First-principles data

compound  system  functional  σ$_{nn}$(ε = 18%) [GPa]  σ$_{nn}$(ε = 21%) [GPa]  σ$_{nn}$(ε = 24%) [GPa]  σ$_{nn}$(ε = 27%) [GPa]  σ$_{nn}$(ε = 28.5%) [GPa]
substitutional tantalum impurity at the Σ5 (210)[001] symmetric tilt grain boundary in face-centered cubic copper  boundary area 0.14 nm² per tantalum atom, laterally clamped tension normal to the boundary at 0 K, bicrystal with 30 sites, least width 3.6 Å, boundary spacing 12 Å, clean bicrystal length as gauge length, tension counted positive  DFT (r2SCAN)  19.9  21.0  21.5  21.9  22.0